Task: estimate the GGA-PBEsol result for A-type Y2O3 in P-3m1 (+0.8% biaxial strain in the (0001) plane).
Answer: lowest optical phonon at the zone centre (negative if imaginary) 140.2 cm⁻¹, mean electronic relative permittivity 4.511, long-wavelength refractive index (mean over directions) 2.124 and birefringence (extraordinary less ordinary index) -0.034
When unstrained Y2O3 (Ia-3) is measured, the electronic permittivity is 3.72 (square of refractive index) and the refractive index is 1.92 (mean index).

Task: estimate the GGA-PBEsol result for Y2InCu3O6 in C2/m.
Answer: lowest optical phonon at the zone centre (negative if imaginary) 24.46 cm⁻¹, mean electronic relative permittivity 5.240 and long-wavelength refractive index (mean over directions) 2.289

Task: estimate the PET-OMat-S (machine-learned potential) result for Ru2Ir in P-6m2.
Answer: lowest optical phonon at the zone centre (negative if imaginary) 75.30 cm⁻¹

Task: estimate the r²SCAN result for CaGaH5 in P21 ((001) biaxial strain, ε = +3%).
Answer: lowest optical phonon at the zone centre (negative if imaginary) 42.95 cm⁻¹

Q: What does r²SCAN give for FeAl in Imma (at a pressure of 4 GPa) (remark: doubtful: the cells may differ in a second way, such as a distortion that only some of them made, so their differences needn't come from the stated change)?
A: The lowest optical phonon at the zone centre (negative if imaginary) is 102.1 cm⁻¹.

Q: What does GGA-PBEsol give for CaSnF6 in Fm-3m (at a pressure of 4 GPa)?
A: The lowest optical phonon at the zone centre (negative if imaginary) is -78.23 cm⁻¹, the mean electronic relative permittivity is 1.935, the long-wavelength refractive index (mean over directions) is 1.391 and the birefringence (extraordinary less ordinary index) is 0.000.

Task: estimate the LDA result for Al3Ge in Pm-3m.
Answer: lowest optical phonon at the zone centre (negative if imaginary) 63.74 cm⁻¹

Q: What does PET-MAD-S 1.6 (machine-learned potential) give for ScYPt2 in P4/mmm?
A: The lowest optical phonon at the zone centre (negative if imaginary) is 65.84 cm⁻¹.

Q: What does HSE12s give for YCu2GeSi in I4mm?
A: The lowest optical phonon at the zone centre (negative if imaginary) is 103.6 cm⁻¹.

Q: What does PET-OMAD-S (machine-learned potential) give for SiC in Cm (at a pressure of 3 GPa)?
A: The lowest optical phonon at the zone centre (negative if imaginary) is 228.7 cm⁻¹.

Q: What does GGA-PBEsol give for GaAl2As3 in P3m1 ((10-10) biaxial strain, ε = -2%)?
A: The lowest optical phonon at the zone centre (negative if imaginary) is 55.02 cm⁻¹, the mean lattice thermal conductivity at 300 K is 36.93 W/(m K), the lattice thermal conductivity across the c axis at 300 K is 39.85 W/(m K), the lattice thermal conductivity along the c axis at 300 K is 31.09 W/(m K) and the mean lattice thermal conductivity at 300 K with a single isotope of each element is 37.22 W/(m K).

Task: estimate the GGA-PBEsol result for LiZnP in P63mc.
Answer: lowest optical phonon at the zone centre (negative if imaginary) 116.4 cm⁻¹, mean lattice thermal conductivity at 300 K 5.884 W/(m K), lattice thermal conductivity across the c axis at 300 K 5.837 W/(m K), lattice thermal conductivity along the c axis at 300 K 5.979 W/(m K) and mean lattice thermal conductivity at 300 K with a single isotope of each element 5.992 W/(m K)

Q: What does SOGGA give for Ga2AlN2As in P3m1?
A: The lowest optical phonon at the zone centre (negative if imaginary) is 55.87 cm⁻¹.

Q: What does r²SCAN give for AuGeBi in P3m1?
A: The lowest optical phonon at the zone centre (negative if imaginary) is 67.29 cm⁻¹.

Task: estimate the r²SCAN result for SnGe5 in Imm2.
Answer: lowest optical phonon at the zone centre (negative if imaginary) 66.74 cm⁻¹

Task: estimate the GGA-PBEsol result for rutile VO2 in P42/mnm (+2% uniaxial strain along [110], other dimensions held).
Answer: lowest optical phonon at the zone centre (negative if imaginary) -245.2 cm⁻¹